Simulation summary

Task: estimate the GGA-PBEsol result for ordered Ga0.625Al0.375Bi [Amm2, No. 38] (using the Ga5Al3Sb8 cell parameters).
Answer: density of states within about 0.4 eV of the Fermi level 0.063 states/eV per atom

Task: estimate the GGA-PBEsol result for Ge2NpRh2 [I4/mmm, No. 139] (+4.5% [001] uniaxial strain).
Answer: mean transverse strain -1.227 %

Task: estimate the GGA-PBEsol result for Fe9Se8 [Fm-3m, No. 225] (remark: doubtful).
Answer: density 6.805 g/cm³, mean distance to the nearest neighbour 2.352 Å, lattice constant a 10.35 Å and mean distance from the Fe site to its first shell of neighbours 2.385 Å

Task: estimate the r²SCAN result for AgCo2 [I4/mmm, No. 139] (remark: doubtful: it relaxed to a cell whose proportions differ from the given one's by over 8%).
Answer: volume 13 Å³ per atom

Task: estimate the r2SCAN+rVV10 result for CClN [P4/nmm, No. 129].
Answer: energy of formation 0.3 eV per atom

Task: estimate the WC result for ordered Ge0.5Si0.5O2 [C2221, No. 20] (under biaxial strain of +1.5% in the (010) plane, other dimensions fixed).
Answer: calculated band gap 4.4 eV

Q: What does PET-MAD-S 1.6 (machine-learned potential) give for ordered AlP0.5As0.5 [P4/mmm, No. 123]?
A: The lowest optical phonon at the zone centre (negative if imaginary) is 60.09 cm⁻¹.

Task: estimate the r2SCAN+rVV10 result for BaO4PtRb2 [I-4m2, No. 119] (remark: doubtful: a missing or small moment may come from starting with too little spin, or none).
Answer: density of states within about 0.2 eV of the Fermi level 1.388 states/eV per atom

Task: estimate the GGA-PBEsol result for FeMo3 [Pm-3n, No. 223] (using the V3Fe cell parameters) (remark: doubtful: two programs disagree under PBEsol).
Answer: largest spin moment on one atom 0.398 μB

Task: estimate the GGA-PBEsol result for Ti2FeAuCo2Al2 [P-4m2] (+1.5% biaxial strain in the (001) plane).
Answer: density of states within about 0.4 eV of the Fermi level 0.639 states/eV per atom, largest spin moment on one atom 1.043 μB, energy relative to the unstrained cell 4.098 meV/atom and mean in-plane stress, positive in tension 2.983 GPa

Task: estimate the MACE-MPA-0 (machine-learned potential) result for SiSe2 [C2221] (remark: doubtful: it includes the strain energy of another functional's geometry).
Answer: energy of formation -0.3 eV per atom
In the lab, SiSe2 (phase not stated) shows a formation enthalpy of -177.6 kJ/mol (single crystal, 298.15 K, fluorine combustion calorimetry).

Task: estimate the LDA result for HfTaGaC [P-3m1] (remark: doubtful: it includes the strain energy of another functional's geometry).
Answer: energy of formation -0.7 eV per atom